First-principles data

Q: What does r²SCAN give for Sr2MnAsO6 in I4/m?
A: The largest spin moment on one atom is 3.412 μB.

Task: estimate the vdW-DF-cx result for a (11-20)-oriented surface of hexagonal LiBaBi in P6₃/mmc (film thickness 12.4 Å).
Answer: electron affinity 2.60 eV

Task: estimate the HSE12 result for tetragonal Cr₈Ru in I4/mmm.
Answer: density of states within about 0.2 eV of the Fermi level 0.519 states/eV per atom

Q: What does MS-PBEl give for Cd replacing Mg in tetragonal CaMg₄Sn₃ in P4/mmm (x_Cd = 25%)?
A: The density of states within about 0.4 eV of the Fermi level is 0.292 states/eV per atom.

Q: What does r²SCAN give for a (10-10)-oriented surface of hexagonal Mg₃Y₃PtPd₂ in P-62m (film thickness 19.0 Å)?
A: The surface energy is 1.21 J/m².

Task: estimate the r2SCAN+D3(BJ)-ATM result for a (001)-oriented surface of monoclinic RbNaCdO₂ in C2/c (film thickness 4.8 Å).
Answer: electron affinity 1.31 eV

Task: estimate the r²SCAN result for the (11-20) surface of CsTiO6I in P312 (5.2 Å film).
Answer: surface energy 0.54 J/m²

Q: What does HSE06 give for a (100)-oriented surface of orthorhombic Y₂Ge₅ in Pmmn (film thickness 3.9 Å)?
A: The density of states within about 0.2 eV of the Fermi level is 0.212 states/eV per atom.